Simulation summary

crystal	system	method	remark	result
gaseous CoCl(SMe2)	name: chloro(dimethyl sulfide)cobalt	ωB97M-V//ωB97X-D3(BJ)	not checked against measurements	IP_ad 7.32 eV
H-adsorbed Si(100) (θ = 10.2 H/nm², clean starting surface: p(2×2), buckled dimers)	reaction 1/2 H2(g) → H(surface), 1.18 nm² surface cell	RPBE//r2SCAN+rVV10	r2SCAN+rVV10 missed its lab check on metals; a rebuilt layer, which a real surface needn't reach	cumulative average reaction energy up to this coverage, starting from zero -0.58 eV; mean ΔE_rxn from 8.5 nm⁻² up to this coverage 0.01 eV
reaction Ru(cod)* → Ru(cyclo[CCH2CH2CHCHCH2CH2CH])* + H* on Ru(0001)	cod: 1,5-cyclooctadiene	harmonic transition-state theory on RPBE//rev-vdW-DF2	-	log10 k_fwd (s⁻¹) at 200 °C 10.3; log10 k_fwd (s⁻¹) at 300 °C 10.7; log10 k_fwd (s⁻¹) at 400 °C 11.0; log10 kb (s⁻¹ per site, unit coverages) at 300 °C 9.3
In-doped monoclinic HfO2 (P21/c) with In on 6.25% of cation sites and charge-compensating vacancies on 1.56% of O sites	-2% biaxial strain relative to the polar phase's (111) plane, lowest-energy orientation for this phase, one Hf30In2O63 SQS cell	r2SCAN+rVV10	the monoclinic phase is strongly distorted	density ρ 9.992 g/cm³; effective polar phonon frequency 305 cm-1
Al0.75Sc0.25N in the flat-layer P6_3/mmc-type hexagonal structure (planarity imposed), 8.33% of cation sites occupied by Y	εxx = εyy = +1% referred to the wurtzite phase's (0001) plane, one SQS realization, Al32Sc12Y4N48	r2SCAN+rVV10	-	Bader charge of Al (average) 2.51 e; Bader charge of Y (average) 1.93 e; Bader charge of Sc (average) 1.86 e; Bader charge of N (average) -2.30 e
aqueous half-reaction [MoCl3(OH)2(H2O)]⁻ + H⁺ + e⁻ ⇌ [MoCl3(OH)(H2O)2]⁻	-	LC-ωPBE-D3(BJ)/SMD//B3LYP-D4 with no outer waters	the same calculation in ωB97M-V/SMD missed its lab check; the method's mean absolute error on like measurements is 0.44 V	standard reduction potential on the SHE scale 0.12 V
hydroxylated anatase TiO2(001), with 4.7 terminal OH per nm²	Ti atom (in Cl2Ti; bonded to 2 Cl, and to 2 O of the surface) of the adsorbed product of the step O-H* + O-TiCl3* → (O)2TiCl2* + HCl (earlier: TiCl4 binds at O-H and loses Cl as HCl), coverage 0.78 per nm²	r2SCAN ΔSCF on r2SCAN+rVV10 geometries	not checked against measurements; the real surface's full reconstruction is left out; the product may have lower forms; less sure for a transition metal in a compound	shift in Ti 2p3/2 core ionisation energy relative to titanium attached to 4 Cl in TiCl4 gas -1.82 eV; initial-state contribution to the Ti 2p3/2 core-level shift relative to Ti bonded to 4 Cl in gas-phase TiCl4 -0.71 eV; screening term in ΔEB(Ti 2p3/2) relative to Ti bound to 4 Cl in TiCl4(g) -1.11 eV
amorphous Al2O3 with 7.2 OH/nm²	MoCl5 adsorbed on a full inhibitor layer of butylsilane (bound by SiH3(nBu) + H* → SiC4H11* + H2; 2.7 per nm²), less one molecule per cell,, 1.11 nm² supercell	rev-vdW-DF2//r2SCAN+rVV10	not checked against measurements; one patch of a glass that a learned potential made; the slab has a lower form	ΔE_ads for the molecularly adsorbed state (negative = stable) -1.14 eV